Computed values

ScTiNi (space group P-62m, no. 189), point defect Mg_Sc, substituted fraction x = 1/9 by DFT (PBEsol) -> density of states N(E) averaged over approximately E_F ± 0.4 eV 0.934 states/eV per atom
BaIn4Ge2 (space group P42/mnm, no. 136), point defect Si_Ge, substituted fraction x = 1/8 by DFT (PBEsol) -> density of states N(E) averaged over approximately E_F ± 0.4 eV 0.465 states/eV per atom
BaPtSnGe2 (space group I4mm, no. 107) by DFT (r2SCAN) -> density of states N(E) averaged over approximately E_F ± 0.4 eV 0.349 states/eV per atom
Nb4GaC3 (space group P63/mmc, no. 194) by GAM -> density of states N(E) averaged over approximately E_F ± 0.4 eV 0.311 states/eV per atom